Simulation summary

MnCo2Ni8 (space group C2/m) by r2SCAN -> density ρ 8.97 g/cc, E_hull (compound itself excluded from the hull) 24 meV/atom, cohesive energy of the solid 4.60 eV per atom, density of states at the Fermi level 0.78 per eV per atom
tetragonal LaPd2Ge2 (space group I4/mmm, No. 139) by r2SCAN -> volume 19.5 Å³/atom
CrB-type NbB (space group Cmcm, No. 63), (131) face by r2SCAN+rVV10 -> vacuum work function 3.60 eV [experiment: NbB (Cmcm): work function = 3.58 eV (extrapolated to 0 K from linear high-temperature dependence)]
Ba2PbO3 (space group P21/c) by HSE06 -> theoretical Eg^dir 3.52 eV
o-Mo9Se11, (010) face, slab: large by r2SCAN -> DFT-r2SCAN adsorption energy of atomic hydrogen 0.05 eV, DFT-r2SCAN adsorption energy of atomic sulfur 0.05 eV, r2SCAN adsorption energy of H relative to that of S 0.00 eV
trigonal Hf2(CN2)N2 (space group P-3m1, No. 164), gap: HSE06, wavelength: 589, thickness: 500 by r2SCAN -> theoretical Kane energy EP of the lowest direct interband transition 0.03 eV
SrCd2Cl6 (space group Pbcn) by HSE06 -> theoretical Eg^dir 4.58 eV
CaPdCu (space group Pnma) by r2SCAN -> volume 19.0 Å³/atom
Zr4ZnO2 (space group Cmcm) by r2SCAN -> density ρ 7.10 g/cc, E_hull (compound itself excluded from the hull) 83 meV/atom, cohesive energy of the solid 5.97 eV per atom, density of states at the Fermi level 0.40 per eV per atom
tetragonal ReAlGe (space group I4mm, No. 107) by a search for surface states (r2SCAN+rVV10) (remark: may differ on a face or cut of like energy) -> theoretical total in-gap energy width of surface states 0.24 eV
rhombohedral Nb6Ni7 (space group R-3m, No. 166), (0001) face by RPBE -> adsorption energy of atomic oxygen at the GGA-RPBE level -1.69 eV, DFT-RPBE CO adsorption energy -2.00 eV, RPBE adsorption energy difference ΔE_O − ΔE_CO 0.32 eV
melilite-type Ba2MgGe2O7 by G0W0@r2SCAN -> theoretical QP gap at the G0W0 level 6.58 eV